Simulation summary

Cu6BrF2I3 (space group P31m); PBE (remark: doubtful: it includes the strain energy of another functional's geometry); energy of mixing from Cu2BrI and Cu2FI in the P3m1 structure: 18.39 meV/atom